DFT results

PBEsol predicts that MgZn6O7 in R3m has a mean electron effective mass of 0.15 electron masses.

PBEsol gives CdIn2Se4 in P-42m (+1% biaxial strain in the (001) plane) a mean electron effective mass of 0.11 electron masses. In experiments on unstrained CdIn2Se4 (α, P-42m), the electron mass is 0.15 m_e (300 K, thermoelectric power).